First-principles data

crystal & space group & system & functional & remark & lattice contribution to thermal conductivity at 300 K including boundary scattering with L$_b$ = 20 nm [W m⁻¹ K⁻¹] & lattice contribution to thermal conductivity at 300 K including boundary scattering with L$_b$ = 100 nm [W m⁻¹ K⁻¹] & lattice contribution to thermal conductivity at 300 K including boundary scattering with L$_b$ = 1000 nm [W m⁻¹ K⁻¹] \\
\hline
3C-SiC & F-43m & Al on Si's site, charge -1, no free-carrier scattering, 1e20 defects/cm³ & PBEsol (partly with r²SCAN force constants) + T-matrix and Boltzmann transport & the same calculation in r2SCAN missed its lab check on dopants that give free carriers; the defect's scattering is probably a little low & 35.6 & 100 & 230 \\